Simulation summary

fcc nickel
functional: DFT (PBEsol)
C$_{12}$: 183.4 GPa
C$_{44}$: 148.4 GPa
maximum site-projected spin moment: 0.658 μB
VRH Poisson's ratio: 0.296
longitudinal sound velocity v$_l$ (polycrystalline): 6.284 km s⁻¹
v$_t$ (polycrystal): 3.382 km s⁻¹
measured: C12 = 147.3 GPa (fcc), C44 = 118 GPa (fcc, single crystal), ordered moment = 0.6 μB (fcc, for Ni, 0 K, neutron diffraction), Poisson's ratio = 0.312 (polycrystal, 293 K, soft), longitudinal speed of sound = 5814 m/s (293 K, unmagnetized, hard), transverse speed of sound = 2.96 km/s (293 K, isotropic solid)